First-principles data

## α-Al2O3 in R-3c, Zn on Al's site next to interstitial H, charge 0, C1 symmetry, local vibrational mode: the highest of 3, mainly a stretch of O-H
RPBE at r2SCAN's lattice results
remark: rough, as the stretch pulls hard on its neighbours
harmonic frequency: 3077 cm^-1

## α-cristobalite SiO2(101) with a single-silanol density of 4.9 nm⁻², band of the antisymmetric Si-O stretch of O bonded to two Si (one mode per cell) at the reacting site after the step O-H* + SiMe2(NMe2)2 → O-SiMe2(NMe2)* + HNMe2, 1.6 nm² per periodic cell
DFT-PBEsol results
remark: such values missed their lab check in r2SCAN+rVV10; the product may have lower forms
harmonic vibrational frequency: 1082 cm^-1

## (0001) face of beta-Si3N4 carrying 6.0 NH2 sites and 6.0 NH sites per nm², band of the rock of NH2 bonded to Si (4 modes per cell) at the reacting site before the step N-H* + SiMe3(NMe2) → N-SiMe2(NMe2)* + CH4, 1.5 nm² per periodic cell
DFT-PBEsol results
remark: such values missed their lab check in r2SCAN+rVV10
harmonic vibrational frequency (intensity-weighted average): 866 cm^-1

## Si(100)-2×1 saturated with one NH2 and one H per dimer (NH2 groups aligned on one side of the row), band of the symmetric N-H stretch of NH2 bonded to Si (the higher in wavenumber of 2 such; one mode per cell) at the reacting site after the step N-H* + MoO2Cl2 → N-MoO2Cl* + HCl, 1.2 nm² per periodic cell
DFT-PBEsol results
remark: the product may have lower forms
harmonic vibrational frequency: 3421 cm^-1

## hydroxylated (-111) surface of monoclinic HfO2 with 2.3 terminal OH/nm² and 2.3 bridging OH/nm², band of the skeletal bend at Hf bonded to seven O (mixed with the Hf-O stretch of O bonded to C and Hf; antisymmetric Hf-O stretch of O bonded to C and two Hf; one mode per cell) at the reacting site after the step O-H* + Hf(OMe)4 → O-Hf(OMe)3* + MeOH, 1.3 nm² per periodic cell
r2SCAN+rVV10 results
remark: such values missed their lab check in r2SCAN+rVV10; the product may have lower forms; less sure, as it couples to atoms that were held
harmonic vibrational frequency: 469 cm^-1
ω_harm (D in place of H): 452 cm^-1

## 4H-SiC in P63mc, O-O pair (O_i–O_C), 4H polytype, charge +2, Cs symmetry, local vibrational mode: the highest of 2, an asymmetric C-O-Si stretch
RPBE at r2SCAN's lattice results
harmonic frequency: 1128 cm^-1

## monoclinic Ga2O3, H-Sn pair (H_i–Sn_Ga), charge 0, at a 6-fold site of Ga, Cs symmetry, local vibrational mode: the highest of 3, an asymmetric Ga-H-Ga stretch
HSE06 at r2SCAN's lattice results
harmonic frequency: 1645 cm^-1

## ordered Hf0.5Zr0.5O2 in Pc, N-on-O substitution (NO), polar orthorhombic phase, Hf and Zr in alternate (001) planes, charge +3, at a 3-fold site of O, C1 symmetry, local vibrational mode: the highest of 2, mainly a stretch of O-N
DFT-r2SCAN results
remark: its lab check passed, but had no case like this; the structure may be metastable in r2SCAN
harmonic frequency: 937 cm^-1
harmonic vibrational frequency with the defect's ¹⁴N replaced by ¹⁵N: 918 cm^-1
harmonic wavenumber after ¹⁶O → ¹⁸O isotopic substitution of one oxygen atom 1.44 Å from the defect's nitrogen: 924 cm^-1